DFT results

Compound, Case, Method, Remark, Result
Si(100)-(2×1) slab with one OH at the same end of every dimer in a row and one H at the opposite end, "surface O atom (bonded to H, and to Si of the adsorbate; donating an H bond to O; 1.4 Å above the adsorbate-free surface's top heavy atom) beside reacted SiF2 (turned into F2HOSi (with OH from the slab, on Si)), adsorbate coverage of 0.85 per nm²", PBEsol ΔSCF on r2SCAN+rVV10 geometries, "its lab check passed, but had no case like this; the surface is metastable, as it has a lower form; other products may be lower", "core-level O 1s binding energy (from the vacuum level of the adsorbate-free surface, calibrated to one measured line) 536.69 eV"
transition state of the gas-phase abstraction Nb((CH3)3CN)(N(CH3)2)3 + CH3 → Nb((CH3)3CN)(CH3NCH2)(N(CH3)2)2 + CH4, on the S = 1/2 spin surface, ωB97X-D3(BJ), -, magnitude of the imaginary frequency 1466 cm-1; total Hirshfeld charge on the first reactant's atoms 0.05 e; net spin population on the first reactant's atoms 0.44
gaseous SbCl3(NHMe2), name: trichloro(dimethylamine)antimony, B2GP-PLYP-D3(BJ)//ωB97X-D3(BJ), not checked against measurements, vertical ionization energy 9.23 eV; adiabatic ionization energy (the cation is in loosely held pieces) 8.15 eV; vertical electron affinity 0.03 eV; adiabatic electron affinity 1.56 eV; anion vertical detachment energy 3.33 eV
a-In–Ga–Zn–O with cation ratio In:Ga:Zn = 1:1:2, "Zn atom (neighbours O at 1.88, 2.06 and 2.07 Å; H at 1.61 Å; nearest metal Zn at 2.76 Å; 1.61 Å from the defect) at an O vacancy holding two H (charge 0; as two H on metals; the missing O was bonded to 1 In, 1 Ga and 2 Zn; nearest metals In at 2.1 Å, Zn at 2.1 Å, Zn at 2.1 Å, Ga at 2.5 Å and Zn at 3.4 Å)", HSE06 ΔSCF on r2SCAN geometries, not checked against measurements; a learned potential made the glass, core-level Zn 2p binding-energy shift (relative to its element's mean in the defect-free film) 0.17 eV
reaction ZrCl4* + Al* → ZrCl3* + AlCl* on Al-terminated D023-ZrAl3(110), -, r2SCAN+rVV10//rev-vdW-DF2, "the same calculation in rev-vdW-DF2 missed its lab check; the saddle is only one stage's, and another may be higher; the barrier may be too low, as DFT didn't follow the whole path; DFT didn't follow the whole path", activation barrier from the separately adsorbed reactants 1.14 eV
"clean Si(001)-2×1, calculated in a cell of four dimers", "neutral S atom on Si's site, 1.18 nm² cell", r2SCAN+rVV10, includes a rearrangement of the surface, mean length of the S atom's bonds to the host (in the fourth atomic layer (between the dimer rows)) 2.34 Å; mean length of the S atom's bonds to the host (in the fourth atomic layer (under a dimer row)) 2.21 Å
substitutional fluorine impurity (F_O) in an amorphous oxide of Ga and Zn in the atomic ratio 5:1, "site: O, original bonds: O–Ga 1.82 Å, O–Ga 1.84 Å, O–Ga 1.95 Å", DD-PBE0, "a learned potential made the glass; not checked against measurements; one site in one model; one of its charges may have a lower form; may include the glass's own relaxation; the ion has left its site, so it's more like an interstitial near a neutral vacancy; includes a lasting rearrangement of the glass", transition level below conduction band (+1/-1) 0.23 eV
amorphous Ga-Zn oxide (Ga:Zn = 1:5), "Zn atom (neighbours O at 1.92, 1.96 and 1.99 Å; H at 1.61 Å; nearest metal Zn at 2.84 Å; 1.61 Å from the defect) at an O vacancy holding two H (charge 0; as two H on metals; the missing O was bonded to 4 Zn; nearest metals Zn at 1.6 Å, Zn at 2.1 Å, Zn at 2.1 Å, Zn at 2.7 Å and Zn at 3.5 Å)", LAK on r2SCAN geometries, such values missed their lab check; a learned potential made the glass; includes a lasting rearrangement of the glass, quadrupole coupling C_Q of ⁶⁷Zn 14.9 MHz; field-gradient asymmetry η 0.56
bare GaSb(110), "recoil ejection of Sb from the surface, kick along the outward normal to the Sb atom, which has 3 Sb-Ga bonds to the surface and is outermost, 1.58 nm² cell at 0 K, one trajectory after a recoil of 7.927 eV", r2SCAN molecular dynamics, -, kinetic energy of the Sb along the normal (at 15.53 fs) 7.23 eV; kinetic energy of the Sb along the normal (at 32.18 fs) 5.76 eV; kinetic energy of the Sb along the normal (at 47.83 fs) 4.38 eV; kinetic energy of the Sb along the normal (at 69.57 fs) 3.07 eV; kinetic energy of the Sb along the normal (at 95.33 fs) 2.01 eV; kinetic energy of the Sb along the normal (at 125.38 fs) 1.42 eV
SnF4(001), "reaction Sn(OCH3)* + F* + Si(CH3)3(OCH3)(g) → Sn(OCH3)2* + SiF(CH3)3(g) at a top Sn atom (originally bonded to 6 F), 1.65 nm² cell", ωB97M-V//r2SCAN+rVV10, not checked against measurements, reaction energy of the ligand's uptake -0.39 eV
LiF(100) surface, "ligand transfer F* + HfCl4 → Cl* + HfFCl3, which hands Cl to a top Li atom (originally bonded to 5 F), 1.18 nm^2 surface supercell", ωB97M-V//r2SCAN+rVV10, r2SCAN+rVV10 missed its lab check on barriers; no saddle was found, activation barrier (from the adsorbed state) 1.07 eV
amorphous In-Ga-O with In:Ga = 1:5, "O atom (neighbours Ga at 1.88 Å (which has 4 O), Ga at 1.92 Å (5 O), Ga at 1.92 Å (5 O)), non-defective cell, melt-quench realization 4, spectrum broadened by 1 eV, photon energies calibrated using the experimental ZnO peak", r2SCAN with half a core hole, not checked against measurements; a learned potential made the glass, peak cross-section of the O K-edge absorption (1st of 3 peaks) 1.14 Mb; peak cross-section of the O K-edge absorption (2nd of 3 peaks) 1.06 Mb; peak cross-section of the O K-edge absorption (3rd of 3 peaks) 1.03 Mb